Computed values

- NiCuZnAl (F4̄3m), (110) surface, 4.1 Å film: vdW-DF3-opt1 (remark: doubtful: it includes the strain energy of another functional's geometry) surface formation energy 1.56 J m-2
- Zn2CdS3 (Cmc21), (110) surface, 17.5 Å film: PBEsol surface formation energy 0.45 J m-2
- Mg₅HfAg₄ (P4/mmm), (110) surface, 4.5 Å film: r2SCAN surface formation energy 1.03 J m-2
- Ni₃Au₂CuSn₆ (P3̄m1), (101̄0) surface, 7.0 Å film: PBEsol surface formation energy 1.06 J m-2
- Mg2PtAg3O6 (C2/m), (010) surface, 13.8 Å film: LDA (remark: doubtful: it includes the strain energy of another functional's geometry) surface formation energy 1.17 J m-2
- CoPt₂ (I4/mmm), (110) surface, 5.7 Å film: GAM (remark: doubtful: it includes the strain energy of another functional's geometry) surface formation energy 1.97 J m-2
- Au4Al3 (I4/mmm), (110) surface, 7.3 Å film: PBEsol surface formation energy 0.80 J m-2
- BaPtSi₃ (I4mm), (100) surface, 8.8 Å film: PET-OMAD-S (machine-learned potential) surface formation energy 0.89 J m-2